Computed values

- amorphous InGaZnO_x (In/Ga/Zn molar ratio 2/3/1), O atom (bonded to 1 In and 2 Ga; 2.86 Å from the defect) at an O vacancy holding one H (charge +1; as H on metal; the missing O was bonded to 2 In, 1 Ga and 1 Zn; nearest metals Ga at 1.8 Å, In at 2.1 Å, Zn at 2.5 Å, In at 2.5 Å and In at 3.6 Å): HSE06 on r2SCAN geometries (remark: such values missed their lab check; a learned potential made the glass) ¹⁷O QCC (C_Q) 4.64 MHz